DFT results

rhombohedral Cu2HfBr6 [R-3]; r2SCAN+rVV10 shifted to the HSE06 gap; direct absorption onset at α = 1 μm⁻¹ 3.25 eV; computed absorption threshold measured from the band-gap energy 0.36 eV; direct absorption onset at α = 10 μm⁻¹ 3.39 eV; direct absorption coefficient at 589 nm 0.00 per μm; theoretical maximum power conversion efficiency of a 0.5 μm thick solar cell from direct absorption 2.2 %
trigonal SrMgIr2Ga2 [P-3m1]; r2SCAN; EFG tensor eigenvalue Vzz for Sr -3.91 ×10²¹ V/m²; asymmetry parameter η of the Sr EFG tensor 0.00; modulus of the strontium nuclear quadrupole coupling e²Qq/h 28.8 MHz; max. NQR freq. (Sr) 4.81 MHz; EFG tensor eigenvalue Vzz for Mg 1.64 ×10²¹ V/m²; asymmetry parameter η of the Mg EFG tensor 0.00
rhombohedral Rh2AgB [R3m]; r2SCAN; average Rh Bader charge -0.15 e; average Ag Bader charge 0.04 e; average B Bader charge 0.26 e
rhombohedral Ag3BiS3 [R3c]; r2SCAN; second-order elastic constant C11 52.4 GPa; second-order elastic constant C12 30.1 GPa; second-order elastic constant C13 26.7 GPa; second-order elastic constant C33 32.1 GPa; second-order elastic constant C44 11.5 GPa; second-order elastic constant C14 0.4 GPa
In5Al [Cm]; r2SCAN; shortest In–Al distance 2.96 Å; NN In–In separation 3.01 Å
orthorhombic CsRbAgP [Ama2]; r2SCAN+rVV10; shortest Ag–P distance 2.44 Å; shortest Rb–P distance 3.54 Å; shortest Cs–Rb distance 3.60 Å
tetragonal RhPt3 [P4/mmm]; r2SCAN+SOC; magnetocrystalline anisotropy constant 5.30 MJ/m³; magnetocrystalline anisotropy energy 2.0 meV per magnetic atom; anisotropy field 32 T; magnetic hardness parameter κ 6.13; theoretical maximum energy product 35 kJ/m³; spin part of the magnetisation 0.42 T
cubic GdSn3 [Pm-3m]; r2SCAN; EFG tensor eigenvalue Vzz for Sn 16.1 ×10²¹ V/m²; asymmetry parameter η of the Sn EFG tensor 0.00
monoclinic CoRh2Ge4 [C2/m]; r2SCAN; average Co Bader charge -0.24 e; average Rh Bader charge -0.51 e; average Ge Bader charge 0.32 e
Sc4ZrPd [P4/mmm]; r2SCAN; mean Bader atomic volume of scandium 16.8 Å3; mean Bader atomic volume of zirconium 34.5 Å3; mean Bader atomic volume of palladium 29.6 Å3
tetragonal CuAl5Se8 [P-42m]; HSE06; computed Eg (direct) 2.45 eV; computed band-gap energy (incl. SOC) 2.21 eV
rhombohedral Ca3Pd2 [R-3]; r2SCAN; average Ca Bader charge 1.27 e; average Pd Bader charge -1.90 e
RbHo(SO4)2 [P-3]; r2SCAN shifted to the HSE06 gap (remark: 4f levels left out); direct absorption onset at α = 1 μm⁻¹ 7.94 eV; computed absorption threshold measured from the band-gap energy 0.30 eV; direct absorption onset at α = 10 μm⁻¹ 8.03 eV; direct absorption coefficient at 589 nm 0.00 per μm; theoretical maximum power conversion efficiency of a 0.5 μm thick solar cell from direct absorption 0.0 %
orthorhombic BaVOF5 [Pbcm]; r2SCAN; B0 33 GPa
trigonal AcUHfO6 [P-31c]; r2SCAN+U; net magnetic moment μ 0.11 μB/atom
orthorhombic VFeP [Pnma]; HSE06; maximum magnitude of the atomic-sphere moment μ(Fe) 1.33 μB; maximum magnitude of the atomic-sphere moment μ(V) 1.33 μB
tetragonal Cs2AgHgF6 [I4/mmm]; r2SCAN; magnitude of the spin contribution to the silver magnetic moment in the presence of SOC 0.51 μB
triclinic MgFe2NbO6 [P1]; HSE06; computed band gap Eg 1.98 eV
tetragonal Ni4As [I4/m]; r2SCAN; modulus of the arsenic nuclear quadrupole coupling e²Qq/h 28.3 MHz; max. NQR freq. (As) 14.1 MHz
trigonal LiLuTeS [P3m1]; r2SCAN+rVV10; CBM effective mass 0.77 m_0
monoclinic MgPd8Ga2 [C2/m]; r2SCAN; ΔHf -0.51 eV per atom
hexagonal Nb2V3Pt [P6_3/mmc]; r2SCAN; electronic DOS at the Fermi energy 0.95 per eV per atom
monoclinic Cr2Co3Ir3 [Pm]; r2SCAN; second-order elastic constant C46 15.7 GPa
orthorhombic Ti6Co2Ni [Fmmm]; r2SCAN; Fermi-level DOS projected onto Ti 3d orbitals (per eV per Ti atom) 0.70; Fermi-level DOS projected onto Co 3d orbitals (per eV per Co atom) 0.30; Fermi-level DOS projected onto Ni 3d orbitals (per eV per Ni atom) 0.47